Formula; Case; Theory; Remark; +3/+2 CTL referenced to the VBM of amorphous In2O3 [eV]
single oxygen vacancy with an added NH unit near the amorphous HfO2/amorphous In2O3 heterointerface; 5.4 Å into the amorphous HfO2 from interface 1; DFT-r2SCAN; "one site in one model; a metastable level in HSE06; the passivant doesn't stay bonded at the defect; the defect moves or rebonds away from this site; a nearby site is lower; a lower state of another sort isn't counted; includes a wider rearrangement of the stack; its depth differs with its charge; the same calculation in HSE06 missed its lab check"; 0.56